Ga-doped wurtzite CdSe (P6₃mc) with Ga on 2.78% of the Cd sites (4.9×10²⁰ cm⁻³), neutral dopants in a periodic supercell, lattice constants fixed at the undoped r2SCAN+rVV10 values, without SOC by TASK on r²SCAN geometries (remark: not checked against measurements) -> unfolded-band spectral weight at kF 62 %, fraction of the band's weight on gallium at the Fermi surface 18 %, replaced-atom character of the undoped band at the Fermi surface 1.5 %